Simulation summary

With SevenNet-l3i5 (machine-learned potential), we obtain for rhombohedral FeCoNi₂ (R3̄m, #166) (-1.5% biaxial strain in the (0001) plane, other dimensions held) an energy difference ΔE with respect to the unstrained lattice of 5.210 meV atom⁻¹ and an average of the two in-plane principal stresses (tension taken as positive) of -5.478 GPa.